DFT results

## •Si≡C_3 centre near the polar-face 4H-SiC/SiO2 interface, 4H-SiC(0001) Si-face/SiO2, interface no. 1, 0.8 Å on the semiconductor side
HISS results
remark: one site in one model; the same calculation in HSE06 failed its lab check
effective correlation energy U_eff at charge state 0: 1.55 eV

## interstitial O near the a-HfO2/a-InGaZnO4 interface, 0.5 Å into the amorphous HfO2 from interface 1, bonded to 1 Hf + 1 O + 1 Zn at charge 0, bonded to 1 Hf + 1 In + 1 Zn at charge -2
HSE06 results
remark: one site in one model; includes a wider rearrangement of the stack; not converged with the cell's size; its depth differs with its charge; this method missed its lab check
effective correlation energy U_eff at charge state -1: -1.28 eV

## peroxide defect formed by hole self-trapping (charge state +2) in a-InGaZnO4, on atoms within a few angstroms of one oxygen site at the valence band top, originally bonded to zinc at 1.91 Å and indium at 2.04 and 2.10 Å
HSE06 results
remark: a learned potential made the glass; not checked against measurements, and a related check on crystals missed; a single hole may be bound too weakly; one site in one model
effective correlation energy U: -0.56 eV

## interstitial O near the interface of amorphous Al2O3 on amorphous InGaZnO4, 5.0 Å into the amorphous Al2O3 from interface 2, bonded to 2 Al + 1 O at charge 0, bonded to 3 Al at charge -2
r2SCAN results
remark: one site in one model; not converged with the cell's size; the same calculation in HSE06 missed its lab check
effective correlation energy U_eff at charge state -1: -0.15 eV

## Al2O3/Al0.25Ga0.75N(0001) interface with a nearby oxygen vacancy, a-Al2O3/Al0.25Ga0.75N(000-1) N-face, interface 2, 1.7 Å into the a-Al2O3, site bonded to 3 Al
TASK results
remark: one site in one model; the defect moves or rebonds away from this site; a lower structure may be missing; the same calculation in HSE06 missed its lab check
effective correlation energy U_eff at charge state +1: -1.61 eV

## O-site N dopant in amorphous InGaZnO (In/Ga/Zn = 4/1/1), O site, original bond lengths 2.07 Å (Ga) and 2.18, 2.19, 2.20 Å (In)
HSE06 results
remark: a learned potential made the glass; not checked against measurements, and a related check on crystals missed; a single hole may be bound too weakly; one site in one model
effective correlation energy U: 0.18 eV

## interstitial O in amorphous In-Ga oxide (In:Ga = 3:1), at a site where it rests at charge 0 as a peroxide ion, with O bonded to Ga at 1.96 Å, In at 2.20 Å, and O bonded to Ga at 1.88 Å, In at 2.56 Å
HSE06 results
remark: a learned potential made the glass; not checked against measurements, and a related check on crystals missed; a single hole may be bound too weakly; one site in one model
effective correlation energy U: -0.79 eV

## an O vacancy near the interface of amorphous ZrO2 on amorphous Al2O3, 0.9 Å into the amorphous Al2O3 from interface 1, at a site bonded to 2 Al + 1 Zr
HISS results
remark: one site in one model; includes a wider rearrangement of the stack; not converged with the cell's size; a lower structure may be missing; the same calculation in HSE06 missed its lab check
effective correlation energy U_eff at charge state +1: -0.95 eV